Si vacancy near the interface of SiO2 on the polar faces of 4H-SiC (model 4), in 4H-SiC, 3.8 Å from C-face SiO2/4H-SiC(000-1) interface 2, site coordinated by 4 C by HSE06 (remark: one site in one model; shallow levels aren't counted; the defect moves or rebonds away from this site) → thermodynamically stable charge state with E_F at the 4H-SiC valence band maximum 2 e, q at E_F = E_CBM (4H-SiC) -3 e
V_O centre in the near-interface region of the Al2O3/4H-SiC(0001) system, 2.9 Å into amorphous Al2O3 from interface 1 (Si face, (0001), of 4H-SiC), site bonded to 3 Al by HISS (remark: one site in one model; shallow levels aren't counted; includes a wider rearrangement of the stack; a lower structure may be missing) → thermodynamically stable charge state with E_F at the 4H-SiC valence band maximum 2 e, q at E_F = E_CBM (4H-SiC) 0.00 e